Computed values

According to r²SCAN, a pair of substitutional zinc (replacing copper) and interstitial carbon atoms in copper [Fm-3m, no. 225] (108-site supercell, pair separation 2.03 Å, 4 common host neighbors, C coordinated by 5 Cu) has a change in total relaxation volume on association of the two defects of 0.4 Å^3, a largest displacement among the host lattice atoms of 0.17 angstrom, a net Bader charge of zinc of 0.41 e, a nearest Zn–Cu separation of 2.46 angstrom, a distance of the zinc atom from its nominal lattice position of 0.18 angstrom and a net Bader charge of carbon of -1.01 e.
According to r²SCAN, a pair of substitutional copper (replacing aluminum) and interstitial oxygen atoms in aluminium [Fm-3m, no. 225] (108-site supercell, pair separation 3.33 Å, 2 common host neighbors, O coordinated by 4 Al) has a change in total relaxation volume on association of the two defects of 0.3 Å^3, a largest displacement among the host lattice atoms of 0.15 angstrom, a net Bader charge of copper of -0.86 e, a nearest Cu–Al separation of 2.76 angstrom, a distance of the copper atom from its nominal lattice position of 0.03 angstrom and a net Bader charge of oxygen of -1.86 e.